Formula & Symmetry & Method & Average distance from the Fe site to its 6 nearest neighbors [Å] \\
\hline
FeI2 & C2/m & rVV10 & 2.840 \\
iron tin nitride (Fe$_5$SnN$_6$) & C2/m & DFT (PBEsol) & 2.070 \\